{"formula": "gas-phase reaction SnH3(OSiMe3) → SnH3 + OSiMe3", "xc": "ωB97M(2)//PBE0-D3(BJ)", "remark": "not checked against measurements", "bond dissociation enthalpy at 298 K [kJ/mol]": 403.2}
{"formula": "methylated amorphous SiO2 with 2.8 × 10¹⁴ Si-CH3/cm² and 1.4 × 10¹⁴ OH/cm² (SiOCH model)", "case": "reaction Ru(acac)2(CO)2 → Ru(acac)2(CO)* + CO (Ru(acac)2(CO)2 = bis(acetylacetonato)dicarbonylruthenium), 1.45 nm² cell", "xc": "r²SCAN+rVV10", "remark": "one patch of a glass that a learned potential made; the slab may have a lower form", "Bader charge of the reacting O atom at the transition state [e]": -1.67, "Bader charge of the reacting Ru atom at the transition state [e]": 1.39, "Bader charge of the reacting C atom at the transition state [e]": 1.18}
{"formula": "reaction IrClBr3(g) + e⁻ → IrBr3⁺(g) + Cl(g) + 2e⁻", "xc": "r²SCAN-D4//ωB97X-D3(BJ)", "remark": "not checked against measurements; a ground state's spin is unsure", "thermochemical threshold energy at 0 K [eV]": 11.27}
{"formula": "B2LuRu", "sg": "Pnma", "case": "r2SCAN structure, axes b < a < c", "xc": "r²SCAN + Boltzmann transport with a constant mean free path", "remark": "not checked against measurements", "transverse orbital magnetoresistance Δρ/ρ (averaged over three axes, with field times mean free path at 100 T nm) [%]": 2.5, "transverse orbital magnetoresistance Δρ/ρ (averaged over three axes, with field times mean free path at 1000 T nm) [%]": 64, "longitudinal orbital magnetoresistance Δρ/ρ (averaged over three axes, with field times mean free path at 100 T nm) [%]": 1.3, "longitudinal orbital magnetoresistance Δρ/ρ (averaged over three axes, with field times mean free path at 1000 T nm) [%]": 20}
{"formula": "tetragonal (P42/nmc) Hf0.5Zr0.5O2 co-doped with La on 12.5% and Ge on 6.25% of the cation sites, with compensating vacancies on 3.12% of the O sites", "case": "stress-free, one quasi-random Hf13Zr13La4Ge2O62 cell", "xc": "DFT-LDA", "remark": "not checked against measurements; the tetragonal cell is distorted, and is tetragonal only on average", "mean optical permittivity": 5.22}
{"formula": "cyclo-CH2CH2CH2CH2CH2 adsorption structure on Al3Sc(111) with Al/Sc surface termination", "xc": "rev-vdW-DF2", "zero-point energy change on adsorption [eV]": 0.01, "net Bader charge on the adsorbate [e]": -0.10, "work function change on adsorption (one adsorbate per 1.16 nm²) [eV]": -0.39, "highest harmonic wavenumber of the adsorbate [cm-1]": 2999}
{"formula": "amorphous InGaZnO4 cooled from the melt at 270 K/ps", "case": "hydroxyl's O at interstitial H (charge +1)", "xc": "r²SCAN with half a core hole", "remark": "such values missed their lab check; a learned potential made the glass; some sites include a lasting rearrangement of the glass", "scatter (1σ) of the shift of the centroid of the O K-edge absorption (over 16 sites) [eV]": 0.31, "shift of the centroid of the O K-edge absorption (relative to the same atom without the defect, mean over the 3 sites where it's bonded to 2 In and 1 Zn) [eV]": 1.48, "shift of the centroid of the O K-edge absorption (relative to the same atom without the defect, mean over the 3 sites where it's bonded to 1 In and 1 Ga) [eV]": 1.54, "shift of the centroid of the O K-edge absorption (relative to the same atom without the defect, mean over the 3 sites where it's bonded to 1 In, 1 Ga and 1 Zn) [eV]": 1.64}
{"formula": "bare Ge(100), with buckled dimers (p(2×2))", "case": "Cl atom (in BCl2; bonded to B; one of 2 alike) of reacted BCl3 (split into BCl2 (on Ge) and Cl (on Ge)), coverage 0.78 per nm²", "xc": "r²SCAN+rVV10", "remark": "other products may be lower", "bond length Cl-B [Å]": 1.74, "height above the adsorbate-free surface's top heavy atom [Å]": 2.4}